DFT results

## GaSe, sheet, two layers, turned 180°, Se over a hollow
PBE+D3(BJ) results
calculated smallest valence-to-conduction band gap at the same k-point: 1.518 eV